{"formula": "orthorhombic TiNbSi2", "sg": "Pmn2_1, No. 31", "xc": "r²SCAN", "electron-phonon coupling constant λ": 0.378, "electronic MFP λe (T = 300 K) [nm]": 6.038}
{"formula": "CoPdO2 delafossite", "xc": "PBEsol+SOC", "density of states N(E) averaged over approximately EF ± 0.2 eV [states/eV per atom]": 0.198}